Simulation summary

r2SCAN + spin-orbit coupling gives Mn₂CrGa (space group P4/mmm) a Mn orbital magnetic moment (spin quantization axis along c) of 0.012 μ_B, a Cr orbital magnetic moment (spin quantization axis along c) of -0.018 μ_B, a Ga orbital magnetic moment (spin quantization axis along c) of -0.004 μ_B, a mL(Mn) with spins along the a direction of 0.010 μ_B, a mL(Cr) with spins along the a direction of -0.017 μ_B and a mL(Ga) with spins along the a direction of -0.001 μ_B.
r2SCAN + spin-orbit coupling predicts that Cu₂MnGe (space group P4/mmm) has a Mn orbital magnetic moment (spin quantization axis along c) of 0.009 μ_B and a mL(Mn) with spins along the a direction of 0.007 μ_B.
r2SCAN + spin-orbit coupling gives La₂FeCo₃Si₄ (space group P4̄m2) a Fe orbital moment for magnetization along [1 1̄ 0] of 0.062 μ_B.
r2SCAN + spin-orbit coupling predicts that RbLiMnTe₂ (space group I4̄m2) has a Mn orbital magnetic moment (spin quantization axis along c) of 0.036 μ_B and a Mn orbital moment for magnetization along [1 1̄ 0] of 0.030 μ_B.
r2SCAN + spin-orbit coupling predicts that Ir₂MnGa (space group P4/mmm) has an Ir orbital moment for magnetization along the b axis of -0.020 μ_B, a Mn orbital moment for magnetization along the b axis of 0.066 μ_B, an Ir orbital magnetic moment (spin quantization axis along c) of -0.028 μ_B and a Mn orbital magnetic moment (spin quantization axis along c) of 0.066 μ_B.
r2SCAN + spin-orbit coupling gives CaFe₂Ga₂C (space group P4/mmm) a Fe orbital moment for magnetization along [110] of 0.045 μ_B.
r2SCAN + spin-orbit coupling gives KGdO₂ (space group R3̄m) a mL(Gd) with spins along the a direction of 0.016 μ_B and a μ_orb of Gd (spins ∥ [0.16 0.32 1]) of 0.018 μ_B.
r2SCAN + spin-orbit coupling predicts that Li2MnS3 (space group C2/m) has a Mn orbital moment for magnetization along the b axis of 0.001 μ_B and a μ_orb of Mn (spins ∥ [0.15 0 1]) of 0.002 μ_B.
r2SCAN + spin-orbit coupling gives CrCo₂Pt (space group P4/mmm) a mL(Co) with spins along the a direction of 0.070 μ_B.
r2SCAN + spin-orbit coupling predicts that Mn₂Pd₈S (space group P4/mmm) has a Mn orbital magnetic moment (spin quantization axis along c) of 0.014 μ_B and a mL(Mn) with spins along the a direction of 0.013 μ_B.
r2SCAN + spin-orbit coupling gives Ag₂TcI₆ (space group R3̄) a μ_orb of Tc (spins ∥ [−0.79 1 0.42]) of 0.122 μ_B, a μ_orb of I (spins ∥ [−0.79 1 0.42]) of 0.012 μ_B, a μ_orb of Tc (spins ∥ [1 0.93 0]) of 0.123 μ_B and a μ_orb of I (spins ∥ [1 0.93 0]) of -0.003 μ_B.
r2SCAN + spin-orbit coupling predicts that NiIrPt₆ (space group I4/mmm) has a Ni orbital magnetic moment (spin quantization axis along c) of -0.028 μ_B, an Ir orbital magnetic moment (spin quantization axis along c) of 0.150 μ_B, a Ni orbital moment for magnetization along [110] of -0.006 μ_B and an Ir orbital moment for magnetization along [110] of 0.080 μ_B.
r2SCAN + spin-orbit coupling gives ScHf₃Co₄ (space group Pmmm) a Sc orbital magnetic moment (spin quantization axis along c) of -0.009 μ_B and a mL(Sc) with spins along the a direction of -0.015 μ_B.
r2SCAN + spin-orbit coupling predicts that Mn2Pd5Pt (space group Pbam) has a Mn orbital moment for magnetization along the b axis of 0.013 μ_B, a Pt orbital moment for magnetization along the b axis of 0.051 μ_B, a mL(Mn) with spins along the a direction of 0.013 μ_B and a mL(Pt) with spins along the a direction of 0.055 μ_B.
r2SCAN + spin-orbit coupling predicts that LaFe (space group R-3m) has a La orbital magnetic moment (spin quantization axis along c) of -0.011 μ_B, a Fe orbital magnetic moment (spin quantization axis along c) of 0.037 μ_B, a mL(La) with spins along the a direction of -0.016 μ_B and a mL(Fe) with spins along the a direction of 0.043 μ_B.
r2SCAN + spin-orbit coupling gives MnRh₄Ga₃ (space group Pmmm) a mL(Mn) with spins along the a direction of 0.019 μ_B and a Mn orbital magnetic moment (spin quantization axis along c) of 0.017 μ_B.
r2SCAN + spin-orbit coupling predicts that CuMnTeSe (space group R3m) has a Mn orbital moment for magnetization along the b axis of 0.019 μ_B, a Te orbital moment for magnetization along the b axis of 0.028 μ_B, a μ_orb of Cu (spins ∥ [1 0.50 0.95]) of 0.003 μ_B, a μ_orb of Mn (spins ∥ [1 0.50 0.95]) of 0.014 μ_B and a μ_orb of Te (spins ∥ [1 0.50 0.95]) of 0.015 μ_B.
r2SCAN + spin-orbit coupling predicts that NbMn3Pd12 (space group P4/mmm) has a Nb orbital magnetic moment (spin quantization axis along c) of 0.002 μ_B and a mL(Nb) with spins along the a direction of 0.002 μ_B.
r2SCAN + spin-orbit coupling predicts that FeCoGa₂ (space group P4/mmm) has a Fe orbital magnetic moment (spin quantization axis along c) of 0.047 μ_B and a Fe orbital moment for magnetization along [110] of 0.050 μ_B.
r2SCAN + spin-orbit coupling predicts that NiAs-type CrTe (space group P63/mmc) has a Cr orbital magnetic moment (spin quantization axis along c) of 0.013 μ_B, a Te orbital magnetic moment (spin quantization axis along c) of 0.028 μ_B, a mL(Cr) with spins along the a direction of 0.017 μ_B and a mL(Te) with spins along the a direction of 0.026 μ_B.
r2SCAN + spin-orbit coupling gives Sc2Co3Zn (space group P63/mmc) a mL(Sc) with spins along the a direction of -0.012 μ_B.
r2SCAN + spin-orbit coupling gives Ca₂Mn₂C₃ (space group C2/m) a μ_orb of Mn (spins ∥ [0.46 0 1]) of 0.001 μ_B and a Mn orbital moment for magnetization along [2 0 1̄] of 0.011 μ_B.
r2SCAN + spin-orbit coupling predicts that ScCoIn (space group Cmcm) has a Sc orbital magnetic moment (spin quantization axis along c) of -0.009 μ_B, an In orbital magnetic moment (spin quantization axis along c) of -0.004 μ_B, a mL(Sc) with spins along the a direction of -0.008 μ_B and a mL(In) with spins along the a direction of -0.001 μ_B.
r2SCAN + spin-orbit coupling predicts that beta-bismuth ferrite has a Fe orbital magnetic moment (spin quantization axis along c) of 0.018 μ_B and a Fe orbital moment for magnetization along the b axis of 0.018 μ_B.
r2SCAN + spin-orbit coupling predicts that TiMnB (space group P-62m) has a Mn orbital magnetic moment (spin quantization axis along c) of 0.006 μ_B and a mL(Mn) with spins along the a direction of 0.007 μ_B.
r2SCAN + spin-orbit coupling gives RbCuMnSe₂ (space group I4̄m2) a Mn orbital magnetic moment (spin quantization axis along c) of 0.017 μ_B and a Mn orbital moment for magnetization along [1 1̄ 0] of 0.016 μ_B.
r2SCAN + spin-orbit coupling gives Cr₂Pd₉Ag (space group P4/mmm) a Cr orbital magnetic moment (spin quantization axis along c) of 0.026 μ_B and a mL(Cr) with spins along the a direction of 0.030 μ_B.
r2SCAN + spin-orbit coupling gives MnGa₄O₈ (space group C2/m) a μ_orb of Mn (spins ∥ [1 0 0.24]) of -0.017 μ_B and a Mn orbital moment for magnetization along the b axis of -0.013 μ_B.
r2SCAN + spin-orbit coupling gives KMnBi (space group P4/nmm) a Mn orbital magnetic moment (spin quantization axis along c) of 0.082 μ_B and a mL(Mn) with spins along the a direction of 0.059 μ_B.
r2SCAN + spin-orbit coupling predicts that TaFePd14 (space group P4/mmm) has a Fe orbital magnetic moment (spin quantization axis along c) of 0.058 μ_B and a mL(Fe) with spins along the a direction of 0.064 μ_B.
r2SCAN + spin-orbit coupling gives NaFeAuI₅ (space group C2/c) a μ_orb of Fe (spins ∥ [1 0 0.70]) of 0.115 μ_B.
r2SCAN + spin-orbit coupling gives V₂RhPt₈ (space group C2/m) a μ_orb of V (spins ∥ [1 0 −0.30]) of 0.062 μ_B, a μ_orb of Rh (spins ∥ [1 0 −0.30]) of 0.008 μ_B, a μ_orb of V (spins ∥ [0.17 0 1]) of 0.075 μ_B and a μ_orb of Rh (spins ∥ [0.17 0 1]) of 0.010 μ_B.